Calculated properties

Q: What does r2SCAN ΔSCF give for a substitutional In atom complexed with a substitutional In atom in Si-I (charge 0, atom: In with 3 Si at 2.49 to 2.50 Å and 1 In at 3.00 Å, part of the defect) (remark: such values missed their lab check, which had only other elements; one k-point can split like atoms by about 0.3 eV)?
A: The initial-state In 3d binding-energy shift with respect to the In_Si defect with charge -1 is 1.05 eV.